Simulation summary

## intermetallic TaIr5 (space group Cmmm, No. 65), (010) surface plane, film thickness 17.4 Å
HSE03 results
computed E_gap: 0.00 eV

## Ca1 Mo1 O6 Te1 (space group P-421m, No. 113)
r2SCAN+rVV10 results
computed E_gap: 3.45 eV

## intermetallic TaW2Mo8 (space group C2/m, No. 12), (001) surface plane, film thickness 17.8 Å
GGA-PBEsol results
computed E_gap: 0.00 eV

## Hf1 Pt4 S4 Se6 (space group Cm, No. 8)
EV93 results
computed E_gap: 0.62 eV

## lanthanum gold arsenide (LaAuAs) (space group P3m1, No. 156), (11-20) surface plane, film thickness 11.0 Å
MS-PBEl results
computed E_gap: 0.00 eV

## intermetallic MgPt2In (space group I4/mmm, No. 139), (100) surface plane, film thickness 6.2 Å
HSE results
computed E_gap: 0.00 eV

## palladium zinc silicide (Pd6ZnSi) (space group I4/mmm, No. 139)
HSE03 results
computed E_gap: 0.00 eV

## KBiSeTe (space group R3m), (11-20) surface, 10.9 Å film
GAM results
computed E_gap: 1.08 eV

## CaP4 (space group P21/c), (010) surface, 7.7 Å film
r²SCAN results
computed E_gap: 0.97 eV

## hafnium sulfide (HfS2) (space group R-3m, No. 166), two-dimensional (2D) nanosheet, 4L
HSE12 results
computed E_gap: 2.26 eV
experiment: bulk HfS2 (P-3m1): band gap = 1.9 eV

## Ca2BiF (space group P21/c), (100) surface, 8.8 Å film
r2SCAN+D3(BJ)-ATM results
computed E_gap: 1.24 eV

## intermetallic SrIrZn2 (space group P63/mmc, No. 194), (10-10) surface plane, film thickness 11.2 Å
r2SCAN+D3(BJ) results
computed E_gap: 0.00 eV

## lanthanum gold silicide (La3Au2Si4) (space group C2/m, No. 12), (010) surface plane, film thickness 6.4 Å
optB88-vdW results
computed E_gap: 0.00 eV

## Li3Lu3SeS5 (space group Cm)
optB86b-vdW results
computed E_gap: 1.89 eV

## intermetallic TiNb2Ru3 (space group P4/mmm, No. 123), (101) surface plane, film thickness 11.6 Å
HSE results
computed E_gap: 0.00 eV

## S2 Si1, (010)-oriented film, roughly 12 Å in thickness, outermost S sites occupied by O
HSE results
computed E_gap: 4.21 eV

## intermetallic Ti5Ir6Zn (space group Immm, No. 71)
HSE12s results
computed E_gap: 0.00 eV

## magnesium hafnium carbide (MgHf2C) (space group R3m, No. 160), (11-20) surface plane, film thickness 4.9 Å
HISS results
computed E_gap: 0.00 eV

## intermetallic Sc4Ag2ZnGa (space group R-3m, No. 166), (11-20) surface plane, film thickness 7.1 Å
LDA results
computed E_gap: 0.00 eV

## Ca2RhN2 (space group I4/mmm), (001) surface, 18.4 Å film
r²SCAN results
computed E_gap: 0.00 eV

## intermetallic CoGa2Al6 (space group Immm, No. 71), (001) surface plane, film thickness 12.5 Å
r²SCAN results
computed E_gap: 0.00 eV

## intermetallic Ag5Al2 (space group I4/mmm, No. 139), (110) surface plane, film thickness 6.5 Å
HSEsol results
computed E_gap: 0.00 eV

## K3 Nb1 O2 S2 (space group Fmm2, No. 42)
SCAN results
computed E_gap: 3.60 eV

## In2S3 (space group Cmc21)
LDA results
computed E_gap: 1.12 eV
experiment: In2S3 (β, I41/amd): band gap = 2.1 eV (indirect)

## NbWMo, (110) film, about 8 Å thick ({10-10} on the underlying hexagonal axes)
MS-PBEl results
computed E_gap: 0.00 eV

## zirconium titanium silicide (Zr2TiSi2) (space group P4/mbm, No. 127), (100) surface plane, film thickness 6.8 Å
LDA results
computed E_gap: 0.00 eV

## ordered Hg0.25Zn0.75S0.25Se0.75 (space group Cm, No. 8), (010) surface plane, film thickness 6.0 Å
HSE results
computed E_gap: 2.48 eV

## Cl2 O2 Pb2 Sr1 (space group C2/m, No. 12), two-dimensional (2D) nanosheet, 3L
r²SCAN results
computed E_gap: 2.98 eV

## As1 Cu1 F1 Pb1 (space group P4/nmm, No. 129)
HSE results
computed E_gap: 0.00 eV

## HfIr3 (space group Pm-3m)
AM05 results
computed E_gap: 0.00 eV

## ordered Ba0.5Sr0.5PtSn3 (space group Amm2, No. 38)
MS-PBEl results
computed E_gap: 0.00 eV

## Bi2 Ga1 Sb3 Te9 (space group Cm, No. 8), two-dimensional (2D) nanosheet, 1L
PBEsol+D3 results
computed E_gap: 0.37 eV